Computed values

Formula	Space group	Method	Density of states within about 0.2 eV of the Fermi level [states/eV per atom]
Co3NiGeSi3	Pm	optB88-vdW	0.426